| Formula | Symmetry | Case | expt. | Method | Remark | Surface energy [J m-2] |
|---|---|---|---|---|---|---|
| BaZn(11-20) slab | P6_3/mmc | 11.5 Å film | - | r2SCAN | - | 0.52 |
| Ti5AlSb2(101) slab | I4/mcm | 9.2 Å film | - | PET-OMAD-S (machine-learned potential) | - | 1.63 |
| Pb4SnSe4Te | Cm | (010) surface, 8.7 Å film | - | BEEF-vdW | doubtful: it includes the strain energy of another functional's geometry | 0.29 |
| V11Cr(010) slab | Cmmm | 6.3 Å film | - | SOGGA | doubtful: it includes the strain energy of another functional's geometry | 2.89 |
| ZrMo2B4(100) slab | Immm | 7.8 Å film | - | r²SCAN+D3(BJ)-ATM | - | 3.39 |
| Pt2PdSi4(11-20) slab | R-3m | 9.6 Å film | - | GAM | doubtful: it includes the strain energy of another functional's geometry | 0.85 |
| BaIr(11-20) slab | P6_3/mmc | 7.9 Å film | - | PET-OMat-S (machine-learned potential) | - | 0.69 |
| D019 TiCo3(10-10) slab | - | 8.7 Å film | - | MACE-MPA-0 (machine-learned potential) | - | 2.26 |
| CoSn4(110) slab | Ccce | 10.9 Å film | - | PET-OMat-S (machine-learned potential) | - | 0.57 |
| ordered In0.2Ga0.8P0.4Sb0.6(11-20) slab | R3m | 6.3 Å film | - | MACE-MPA-0 (machine-learned potential) | - | 0.44 |
| RhCu2In | I-4m2 | (100) surface, 7.8 Å film | - | r2SCAN | - | 1.56 |
| Ti3B4 | Immm | (010) surface, 4.8 Å film | - | MS-B86bl | doubtful: it includes the strain energy of another functional's geometry | 3.66 |
| CdAlAsSe(11-20) slab | R3m | 4.1 Å film | - | LAK | doubtful: it includes the strain energy of another functional's geometry | 0.45 |
| CaVGe3(10-10) slab | P6_3/mmc | 21.3 Å film | - | HSE06 | doubtful: it includes the strain energy of another functional's geometry | 0.90 |
| Y3Pt2AgIn3(10-10) slab | P-62m | 13.3 Å film | - | HSE06 | doubtful: it includes the strain energy of another functional's geometry | 1.41 |
| YHOSe(010) slab | P2_1/m | 13.8 Å film | - | r2SCAN | - | 0.71 |
| Pt2NiCuAl6 | Cm | (010) surface, 4.1 Å film | - | HSE06 | doubtful: it includes the strain energy of another functional's geometry | 1.56 |
| RuN2(001) slab | Pnnm | 5.3 Å film | - | optPBE-vdW | - | 1.60 |
| Mn3N2(0001) slab | R-3c | 6.8 Å film | - | MS-B86bl | doubtful: it includes the strain energy of another functional's geometry | 0.95 |
| Mo3Pt2N | P4132 | (001) surface, 5.1 Å film | - | r²SCAN+SOC | doubtful: it includes the strain energy of another functional's geometry | 2.84 |
| CaMgCu(100) slab | P4/nmm | 16.9 Å film | - | SG4 | doubtful: it includes the strain energy of another functional's geometry | 0.86 |
| SrPt2Ge(10-10) slab | P6_3/mmc | 11.3 Å film | - | r2SCAN | - | 1.35 |
| HfPd4Zn5(110) slab | P4/mmm | 8.7 Å film | - | WC | doubtful: it includes the strain energy of another functional's geometry | 1.71 |
| GaP | P42/mnm | (001) surface, 7.7 Å film | GaP (F-43m): surface energy 1.5 J/m² (single crystal, (110) face, indentation bend fracture) | SCAN+rVV10 | doubtful: it includes the strain energy of another functional's geometry | 0.90 |